Computed values

Formula; Space group; Case; Functional; Remark; Result
W2Mo2Co; P1; -; BEEF-vdW; -; "DOS within ~0.4 eV of EF 0.946 states/eV per atom; spin polarisation in the vicinity of the Fermi level -9.82 %; maximum local spin moment 1.430 μ_B"
Al1 Nb1 Rh1 Ru1(110); P4mm; 6.3 Å thick; vdW-DF3-opt2; -; computed band-gap energy 0.0 eV
SrBiF5; C2/c; (110) surface, 8.4 Å film; r2SCAN; -; electron affinity (EA) 1.6 eV
B3 P2 Sb1; P3m1; -; HSE06; -; "computed widest DOS gap near the Fermi level EF 0.619 eV; computed E_LUMO − E_HOMO 0.619 eV"
SiSn; Imm2; neutral Si vacancy (site 1 of 5), 30-atom cell, Sn-rich; PBEsol; -; E_form 1.8 eV
I6 Nb1 V1; P-31m; neutral vanadium self-interstitial, 24-site supercell; r2SCAN+D3(BJ); -; "computed widest DOS gap near the Fermi level EF 0.393 eV; computed E_LUMO − E_HOMO 0.000 eV"
Co1 F6 Mg1 Sn1; P312; -; PBEsol; -; E_f -2.4 eV per atom
Mg3Zn8Ga; Cm; neutral Zn vacancy (site 2 of 4), 36-atom cell, from the pure elements; PBEsol; -; E_form 0.4 eV
Ca1 Mg2 Mn1 Se4; Fmmm; V_Mg^{0} center, 32-atom cell, chemical potentials of the pure elements; MS0; doubtful: it includes the strain energy of another functional's geometry; E_form 2.8 eV
Al1 Ga2 In1 Sb4; I-4; Sb_Al^{0} center, 32-site supercell; HSE06; -; computed E_LUMO − E_HOMO 0.000 eV
D019 Co3Pt; P63/mmc; neutral Pt vacancy, 24-atom cell, Pt-rich; r2SCAN; -; E_form 2.6 eV
Ru2 Sn1 Zr1; P4/mmm; V_Sn^{0} center, 32-site supercell; r2SCAN; -; computed E_LUMO − E_HOMO 0.000 eV